Simulation summary

Ti8FeCo7 (Fd-3m, No. 227) (far pair) was studied in r²SCAN, where its density of states within about 0.4 eV of the Fermi level equals 0.575 states/eV per atom, its spin polarisation near the Fermi level equals 60.73 %, its net spin moment of the cell equals 12.35 μB, its largest spin moment on one atom equals 1.442 μB and its interaction energy of the pair (negative for attraction) equals 0.023 eV. Within rev-vdW-DF2, Sc8Ta (I4/mmm, No. 139) is found to have a density of states within about 0.4 eV of the Fermi level of 1.567 states/eV per atom. A neutral nitrogen interstitial defect (N_{i}) in AgIn2 (Fm-3m, No. 225) (24-atom cell) was studied in optB88-vdW, where its density of states within about 0.4 eV of the Fermi level equals 0.388 states/eV per atom. Within r2SCAN+rVV10, a palladium substitutional on nickel (PdNi) in Na2NiH4 (I4/mmm, No. 139) (1 in 9) is found to have a density of states within about 0.4 eV of the Fermi level of 0.150 states/eV per atom. Within DFT-LDA, a chlorine substitutional on oxygen (ClO) in copper aluminate spinel (12.5% Cl) is found to have a density of states within about 0.4 eV of the Fermi level of 0.439 states/eV per atom, a spin polarisation near the Fermi level of -33.49 %, a net spin moment of the cell of 0.999 μB and a largest spin moment on one atom of 0.386 μB. A beryllium substitutional on nickel (BeNi) in L12 PtNi3 (Pm-3m, No. 221) (1 in 24) was studied in optPBE-vdW, where its density of states within about 0.4 eV of the Fermi level equals 1.502 states/eV per atom, its spin polarisation near the Fermi level equals -41.60 %, its net spin moment of the cell equals 15.74 μB and its largest spin moment on one atom equals 0.668 μB. Within GGA-PBEsol, Sr2Pd3ZnSi4 (P-4m2) is found to have a density of states within about 0.4 eV of the Fermi level of 0.404 states/eV per atom, a shear modulus (Hill average) of 42.77 GPa, a Young's modulus (Hill average) of 112.6 GPa, an elastic constant C11 of 166.9 GPa, an elastic constant C12 of 47.01 GPa and an elastic constant C13 of 87.11 GPa. A neutral C interstitial in La2H5 (I41/amd) (28-atom cell) was studied in HISS, where its density of states within about 0.4 eV of the Fermi level equals 0.002 states/eV per atom. Within r²SCAN, a neutral O vacancy in La2Y2Sn2O (I4/mmm) (35-atom cell) is found to have a density of states within about 0.4 eV of the Fermi level of 0.836 states/eV per atom. A neutral phosphorus-on-arsenic antisite (PAs) in HfZrAsP (P-3m1, No. 164) (32-atom cell) was studied in GGA-PBEsol, where its density of states within about 0.4 eV of the Fermi level equals 0.262 states/eV per atom. An iodine substitutional on tellurium (ITe) in Sc6CrTe2 (P-62m, No. 189) (1 in 6) was studied in DFT-LDA, where its density of states within about 0.4 eV of the Fermi level equals 0.847 states/eV per atom. Within mBEEF, the neutral hafnium vacancy (VHf) in Hf2TaNbC4 (I4/mmm, No. 139) (32-atom cell) is found to have a density of states within about 0.4 eV of the Fermi level of 0.263 states/eV per atom. Within r2SCAN+SOC, MgLaPt4Al2 (R-3m, No. 166) is found to have a density of states within about 0.4 eV of the Fermi level of 0.343 states/eV per atom. A nickel substitutional on zinc (NiZn) in Zr4ZnN3 (P63/mmc, No. 194) (1 in 6) was studied in r2SCAN+rVV10, where its density of states within about 0.4 eV of the Fermi level equals 0.409 states/eV per atom. Ge substituting for Al in Co2FeAl (Fm-3m) (1 in 8) was studied in r²SCAN (remark: doubtful), where its density of states within about 0.4 eV of the Fermi level equals 0.302 states/eV per atom and its spin polarisation near the Fermi level equals 19.10 %. The neutral iridium vacancy (VIr) (next to 4 Co and 8 Ir) in Ir3Co (Pmmm, No. 47) (32-atom cell) was studied in N12, where its density of states within about 0.4 eV of the Fermi level equals 1.287 states/eV per atom, its spin polarisation near the Fermi level equals -7.82 %, its net spin moment of the cell equals 9.488 μB and its largest spin moment on one atom equals 1.179 μB. The neutral aluminum vacancy (VAl) in Zr6FeAl2 (P-62m, No. 189) (27-atom cell) was studied in HSE, where its density of states within about 0.4 eV of the Fermi level equals 0.834 states/eV per atom. LaRh2 (P63/mmc, No. 194) was studied in r2SCAN+SOC, where its density of states within about 0.4 eV of the Fermi level equals 0.690 states/eV per atom. La2Pd5P2 (P4/mmm, No. 123) was studied in r2SCAN+SOC, where its density of states within about 0.4 eV of the Fermi level equals 0.284 states/eV per atom. A neutral lanthanum interstitial (La_{i}) in LaFeAl11 (P-1, No. 2) (26-atom cell) was studied in OFR2, where its density of states within about 0.4 eV of the Fermi level equals 0.512 states/eV per atom. The neutral barium vacancy (VBa) (site 1 of 2) in Ba2AgCu (R3m, No. 160) (28-atom cell) was studied in r2SCAN+SOC, where its density of states within about 0.4 eV of the Fermi level equals 0.738 states/eV per atom. Within DFT-LDA, a neutral gallium-on-arsenic antisite (GaAs) (site 4 of 4) in Ga3B5N4As4 (Cm, No. 8) (32-atom cell) is found to have a density of states within about 0.4 eV of the Fermi level of 0.068 states/eV per atom. Within r²SCAN, Y4AgZn (P4/mmm, No. 123) is found to have a density of states within about 0.4 eV of the Fermi level of 1.147 states/eV per atom. Within r²SCAN, the neutral gold vacancy (VAu) (8-fold site) in Au6Cu (P4/mmm, No. 123) (28-atom cell) is found to have a density of states within about 0.4 eV of the Fermi level of 0.267 states/eV per atom.